First-principles data

crystal & system & functional & remark & transition level above valence band of 4H-SiC (0/-1) [eV] & transition level below conduction band of 4H-SiC (0/-1) [eV] & transition level above valence band of amorphous SiO2 (0/-1) [eV] & transition level below conduction band of amorphous SiO2 (0/-1) [eV] \\
\hline
interstitial O atom close to the interface between SiO2 and 4H-SiC(1-100) & d = 0.1 Å into a-SiO2 (interface 2), coordination 1 C + 2 Si for charge +2 and 2 Si for charge -2 & hybrid DFT (HSE06) & one site in one model; one charge is only metastable; its rebonding leaves an atom further out short of a bond; its depth differs with its charge; this method missed its lab check & 3.42 & -0.28 & 5.91 & 1.56 \\